Calculated properties

Q: What does RPBE give for a Si₂Ge≡Ge• centre near the SiO2/relaxed Si0.5Ge0.5(001) interface (0.9 Å into the Si0.5Ge0.5 from interface 1, total charge 0, reaction: Ge• + H2 → Ge-H + H) (remark: one path at one site in one model; the same calculation in HSE06 missed its lab check)?
A: The reaction energy at infinite separation of reactants and products is 1.50 eV.

Q: What does DFT-HSE06 give for a Si₂Ge≡Ge• centre near the SiO2/relaxed Si0.75Ge0.25(001) interface (1.4 Å into the Si0.75Ge0.25 from interface 1, total charge 0, reaction: Ge• + H2 → Ge-H + H) (remark: one path at one site in one model; an end point may not be fully relaxed; this method missed its lab check)?
A: The reaction energy at infinite separation of reactants and products is 1.50 eV.

Task: estimate the HISS result for a Ge dangling bond (backed by three Ge) near the interface of GeO2 on Ge(001) (1.5 Å into the Ge from interface 2, total charge 0, reaction: Ge• + H2 → Ge-H + H) (remark: one path at one site in one model; not checked against measurements).
Answer: reaction energy at infinite separation of reactants and products 1.58 eV

Q: What does LC-ωPBE give for a threefold-coordinated Si atom bonded to two Ge and one Si close to the interface between a HfO2/SiO2 bilayer and Si0.75Ge0.25(001) epitaxially strained to Si (0.6 Å into the Si0.75Ge0.25 from interface 4, the lower (001) face of Si0.75Ge0.25 against SiO2, total charge 0, reaction: Si• + HCl → Si-Cl + H) (remark: one path at one site in one model; not checked against measurements)?
A: The reaction energy at infinite separation of reactants and products is 1.36 eV.

Task: estimate the LC-ωPBE result for a Ge dangling bond (backed by two Ge and one O) near the interface of SiO2 on Ge(001) (0.6 Å into the Ge from interface 1, total charge 0, reaction: Ge• + HCl → Ge-Cl + H) (remark: one path at one site in one model; an end point may not be fully relaxed; may include a change elsewhere in the stack; not checked against measurements).
Answer: reaction energy at infinite separation of reactants and products 1.61 eV

Task: estimate the HISS result for an N dangling bond (backed by two Si) near the interface of Si3N4 on GaN(1-100) (3.4 Å into the amorphous Si3N4 from interface 2, total charge 0, reaction: N• + H2 → N-H + H) (remark: one path at one site in one model; not checked against measurements).
Answer: reaction energy at infinite separation of reactants and products -0.42 eV

Q: What does LC-ωPBE give for a Si dangling bond (backed by three Si, a centre of the Pb family) near the interface of SiO2 on (110) silicon (0.9 Å into the Si from interface 1, total charge 0, reaction: Si• + HF → Si-F + H) (remark: one path at one site in one model; not checked against measurements)?
A: The reaction energy at infinite separation of reactants and products is 0.18 eV.

Q: What does r²SCAN+rVV10 give for an unsaturated bond on a C atom bonded to three Si atoms, close to the interface of Al2O3 on 4H-SiC(0001) (0.9 Å into the 4H-SiC from interface 2, the C face, (000-1), of 4H-SiC against Al2O3, total charge 0, reaction: C• + H2 → C-H + H) (remark: one path at one site in one model; the same calculation in HSE06 missed its lab check)?
A: The reaction energy at infinite separation of reactants and products is 0.40 eV.

Q: What does r²SCAN+rVV10 give for a •Al≡N3 center near the Si3N4 interface with polar Al0.25Ga0.75N surfaces (0.7 Å into the Al0.25Ga0.75N from interface 1, the metal face, (0001), of Al0.25Ga0.75N against Si3N4, total charge 0, reaction: Al-H + HF → Al-F + H2) (remark: one path at one site in one model; not checked against measurements)?
A: The reaction energy at infinite separation of reactants and products is -2.02 eV.

Task: estimate the DFT-r2SCAN result for a Ge dangling bond (backed by two Si and one Ge) near the interface of SiO2 on relaxed Si0.25Ge0.75(001) (1.4 Å into the Si0.25Ge0.75 from interface 1, total charge 0, reaction: Ge• + HF → Ge-F + H) (remark: one path at one site in one model; not checked against measurements).
Answer: reaction energy at infinite separation of reactants and products 1.25 eV

Task: estimate the HISS result for a Si dangling bond (backed by one Ge, one O and one Si) near the interface of HfO2/SiO2 on Si0.5Ge0.5(001) strained to Si (0.4 Å into the Si0.5Ge0.5 from interface 4, the lower (001) face of Si0.5Ge0.5 against SiO2, total charge 0, reaction: Si• + H2 → Si-H + H) (remark: one path at one site in one model; the same calculation in HSE06 missed its lab check).
Answer: reaction energy at infinite separation of reactants and products 0.81 eV

Q: What does RPBE give for a Ga dangling bond with two As and one O back-bond near the Al2O3/Ga-terminated GaAs(001) interface (0.5 Å into the GaAs from interface 2, the lower cation-terminated (001) face of GaAs against Al2O3, total charge 0, reaction: Ga• + H2 → Ga-H + H) (remark: one path at one site in one model; not checked against measurements)?
A: The reaction energy at infinite separation of reactants and products is 1.63 eV.

Task: estimate the RPBE result for a trivalent carbon defect bonded to three silicon atoms near the interface of SiO2 on the polar faces of 4H-SiC (0.8 Å into the 4H-SiC from interface 2, the C face, (000-1), of 4H-SiC against SiO2, total charge 0, reaction: C• + H2 → C-H + H) (remark: one path at one site in one model; the same calculation in HSE06 missed its lab check).
Answer: reaction energy at infinite separation of reactants and products 0.52 eV

Task: estimate the r²SCAN+rVV10 result for a Si dangling bond (backed by two Si and one O) near the interface of HfSiO4 on Si(001) (0.7 Å into the Si from interface 1, the upper (001) face of Si against HfSiO4, total charge 0, reaction: Si• + H2 → Si-H + H) (remark: one path at one site in one model; the same calculation in HSE06 missed its lab check).
Answer: reaction energy at infinite separation of reactants and products 1.08 eV